Computed values

rev-vdW-DF2 run on SnInTe₂ [R3̄m] finished: formation energy = -0.29 eV/atom
r²SCAN+rVV10 run on SnGaKSi₄P₂ [P3m1] finished: formation energy = -0.19 eV/atom
r²SCAN+rVV10 run on Al₂Mg [P4/nmm] finished: formation energy = 0.04 eV/atom
r²SCAN+rVV10 run on Mn₅Cd₄SbTe₈ [I4̄m2] finished: formation energy = -0.43 eV/atom
r²SCAN run on CoFe₃LaSb₁₂ [R3̄] finished: formation energy = -0.18 eV/atom
r²SCAN+rVV10 run on Ga₂SeS [P2/m] finished: formation energy = -0.70 eV/atom
r²SCAN+rVV10 run on Ag₁₇Ba₂ [R3̄m] finished: formation energy = -0.09 eV/atom
r²SCAN+D4 run on C₁₂H₁₁BNF₃ [P1] finished: formation energy = -0.19 eV/atom
r²SCAN+U run on V₃Ir₂RhO₁₂ [Imm2] finished: formation energy = -1.72 eV/atom
r²SCAN+rVV10 run on InScTl₂S₄ [P3̄m1] finished: formation energy = -1.16 eV/atom
r²SCAN run on InCu₂SeS₂ [Cc] finished: formation energy = -0.50 eV/atom
r²SCAN+rVV10 run on Hg2Ta3Se6 [P-3m1] finished: formation energy = -0.76 eV/atom
r²SCAN+rVV10 run on TaZn3 [Pm-3m] finished: formation energy = -0.11 eV/atom
r²SCAN+U run on SnTi₄Cu₅Na₁₀O₂₀ [C2/m] finished: formation energy = -2.07 eV/atom
r²SCAN0 run on Ge₃SiO₈ [Cmmm] finished: formation energy = -2.12 eV/atom
r²SCAN+U run on LiIrMo3O8 [P63mc] finished: formation energy = -1.75 eV/atom
r²SCAN run on Fe₁₂Mn₁₇ [I4̄3m] finished: formation energy = 0.11 eV/atom
r²SCAN+rVV10 run on chalcopyrite AlCuTe₂ finished: formation energy = -0.40 eV/atom
r²SCAN run on Re₂Mg₂Te₅ [R3̄] finished: formation energy = -0.36 eV/atom
optB86b-vdW run on S [R3̄] finished: formation energy = 0.03 eV/atom; vs observed: S (β (monoclinic), P21/c): formation enthalpy 0.3 kJ/mol
HSE06+D3 run on WTe₂ [P6₃/mmc] finished: formation energy = -0.13 eV/atom; vs observed: WTe2 (Pmn21): formation enthalpy -38 kJ/mol, or -0.131 eV/atom (single crystal, 298.15 K, fluorine combustion calorimetry)
r²SCAN+U run on Sr2NiWO6 [I4/m] finished: formation energy = -2.63 eV/atom
r²SCAN run on TlSe-type GaInTe₂ finished: formation energy = -0.36 eV/atom
r²SCAN+rVV10 run on HfZr2TiO8 [P21] finished: formation energy = -3.68 eV/atom
r²SCAN run on Pd₂Ba₂CsSi₁₅ [Imma] finished: formation energy = -0.20 eV/atom
r²SCAN+rVV10 run on Sn₂₉Zn₅Ba₄Cs₂ [R3] finished: formation energy = -0.33 eV/atom
r²SCAN run on BeCrC₂ [I4̄2d] finished: formation energy = 0.66 eV/atom
PBEsol run on MgSi₈C₈ [P6̄m2] finished: formation energy = -0.22 eV/atom
PBEsol run on GaYb₂Si [Amm2] finished: formation energy = -0.61 eV/atom
HSE06 run on HfRa₂O₄ [Pbam] finished: formation energy = -2.92 eV/atom
r²SCAN+U run on Mo₂Gd₂O₇ [I4₁/a] finished: formation energy = -2.91 eV/atom
r²SCAN run on W₃TiP₄ [P6̄m2] finished: formation energy = -0.67 eV/atom